| formula | space group | method | result | observed |
|---|---|---|---|---|
| BiB2O3F3 | P1 | HSE06 | heat of formation -2.42 eV per atom | - |
| corundum-type In2S3 | - | r²SCAN | calculated density 4.85 g/cc; E_hull (compound itself excluded from the hull) 21 meV atom⁻¹; cohesive energy (E_coh) 3.48 eV per atom | In2S3 (I41/amd): cohesive energy = 3.45 eV per atom (heats of formation); In2S3 (β, I41/amd): density = 4.613 g/cm³ (single crystal) |
| PbTa(BF4)F6 | P1 | HSE06 | calculated E_gap 7.27 eV | - |
| MnPoBr6 | Fdd2 | r²SCAN+U+rVV10 | heat of formation -0.80 eV per atom | - |